compound & case & method & remark & Ti 2p3/2 binding energy (referenced to the Fermi level, calibrated to one measured line) [eV] \\
\hline
clean TiN(100) & surface Ti atom (bonded to 5 N, and to N of the adsorbate; level with the adsorbate-free surface's top heavy atom; one of 2 alike) beside intact adsorbed Zr(NMe2)4, coverage 0.86 per nm² & r²SCAN ΔSCF on r²SCAN+rVV10 geometries & its lab check passed, but had no case like this; its calibration, in a metal, may not carry over & 454.91 \\
bare C54-phase TiSi$_{2}$(001) & surface Ti atom (bonded to 8 Si, and to O of the adsorbate; level with the adsorbate-free surface's top heavy atom; one of 2 alike) beside intact adsorbed acetylacetone (enol), coverage 0.64 per nm² & r²SCAN ΔSCF on r²SCAN+rVV10 geometries & its lab check passed, but had no case like this; the thin slab distorts; the surface is metastable, as it has a lower form; its calibration, in a metal, may not carry over & 454.06 \\